Computed values

Compound & Symmetry & Method & Remark & Result \\
\hline
Ga$_2$InAl$_2$As$_5$ & #8 & HSE06 & - & directional harmonic mean hole mass ⟨1/m$_h$*⟩⁻¹ 0.207 m_0; formation energy referenced to the Imm2 phases of Al$_3$Ga$_2$As$_5$ and In$_3$Ga$_2$As$_5$ 4.267 meV per atom \\
SnZnO$_3$ & #12 & rVV10 & doubtful & directional harmonic mean hole mass ⟨1/m$_h$*⟩⁻¹ 2.460 m_0 \\
Sn$_2$PbCaTe$_4$ & #10 & r2SCAN & doubtful & directional harmonic mean hole mass ⟨1/m$_h$*⟩⁻¹ 0.087 m_0 \\
NaBO$_2$ & #15 & rVV10 & doubtful & directional harmonic mean hole mass ⟨1/m$_h$*⟩⁻¹ 4.332 m_0 \\